Na2TaNbO6 (R3) was studied in SevenNet-0 (machine-learned potential), where its G_Hill equals 51.42 GPa, its VRH Young's modulus equals 133.6 GPa, its C11 equals 199.2 GPa, its C12 equals 70.35 GPa, its C13 equals 69.20 GPa and its C33 equals 184.5 GPa.
Within SevenNet-0 (machine-learned potential), cubic PbSr3F8 (Pm-3m) is found to have a G_Hill of 28.41 GPa, a VRH Young's modulus of 74.10 GPa, a C11 of 107.9 GPa, a C12 of 40.64 GPa, a C44 of 25.38 GPa and a Voigt-Reuss-Hill Poisson ratio ν_VRH of 0.304.
Fe2CoPd (Pmmm) was studied in MACE-MPA-0 (machine-learned potential), where its G_Hill equals 39.87 GPa, its VRH Young's modulus equals 110.0 GPa, its Voigt-Reuss-Hill Poisson ratio ν_VRH equals 0.380, its longitudinal wave velocity of the polycrystalline aggregate equals 4.787 km/s, its S-wave velocity of the polycrystalline material equals 2.109 km/s and its elastic Debye temperature θD equals 302.8 K.
HgCdSeTe (R3m) was studied in Stillinger-Weber (force field), where its G_Hill equals 19.50 GPa, its VRH Young's modulus equals 51.36 GPa, its C11 equals 75.37 GPa, its C12 equals 34.50 GPa, its C13 equals 30.77 GPa and its C33 equals 77.19 GPa.
Within MACE-MPA-0 (machine-learned potential), BaSrHfTiO6 (F-43m) is found to have a G_Hill of 97.52 GPa, a VRH Young's modulus of 244.6 GPa, a C11 of 299.0 GPa, a C12 of 99.18 GPa, a C44 of 95.95 GPa and a Voigt-Reuss-Hill Poisson ratio ν_VRH of 0.254.
CoAuAg2 (Pmm2) was studied in PET-OMat-S (machine-learned potential), where its G_Hill equals 29.40 GPa, its VRH Young's modulus equals 81.12 GPa, its Voigt-Reuss-Hill Poisson ratio ν_VRH equals 0.380, its longitudinal wave velocity of the polycrystalline aggregate equals 3.553 km/s, its S-wave velocity of the polycrystalline material equals 1.565 km/s and its elastic Debye temperature θD equals 207.4 K.
monoclinic SnZrCl8 (P2) was studied in PET-OMAD-S+D3(BJ) (machine-learned potential), where its G_Hill equals 7.83 GPa, its VRH Young's modulus equals 19.61 GPa and its Voigt-Reuss-Hill Poisson ratio ν_VRH equals 0.252.
Within MACE-MPA-0 (machine-learned potential), trigonal AlB2N2P (P3m1) is found to have a G_Hill of 86.14 GPa, a VRH Young's modulus of 227.4 GPa, a C11 of 307.3 GPa, a C12 of 199.1 GPa, a C13 of 111.4 GPa and a C33 of 438.5 GPa.
Fe7Co (Immm) was studied in MEAM (force field), where its G_Hill equals 82.06 GPa, its VRH Young's modulus equals 214.5 GPa, its Voigt-Reuss-Hill Poisson ratio ν_VRH equals 0.307, its longitudinal wave velocity of the polycrystalline aggregate equals 6.073 km/s, its S-wave velocity of the polycrystalline material equals 3.204 km/s and its elastic Debye temperature θD equals 470.0 K.
Within LDA, monoclinic vanadium(II) chloride (VCl2) (C2/m) is found to have a G_Hill of 19.01 GPa, a VRH Young's modulus of 48.32 GPa, a maximum local spin moment of 2.740 Bohr magnetons and a Voigt-Reuss-Hill Poisson ratio ν_VRH of 0.271.
Within MACE-MPA-0 (machine-learned potential), orthorhombic B3Al3P5As (Pmm2) is found to have a G_Hill of 40.81 GPa, a VRH Young's modulus of 104.5 GPa, a Voigt-Reuss-Hill Poisson ratio ν_VRH of 0.281, a HV (empirical estimate) of 6.163 GPa, a longitudinal wave velocity of the polycrystalline aggregate of 6.754 km/s and a S-wave velocity of the polycrystalline material of 3.731 km/s.
Within optB88-vdW, trigonal platinum disulfide (PtS2) (P-3m1) is found to have a G_Hill of 38.17 GPa, a VRH Young's modulus of 92.58 GPa, a C11 of 204.7 GPa, a C12 of 60.41 GPa and a C13 of 29.24 GPa.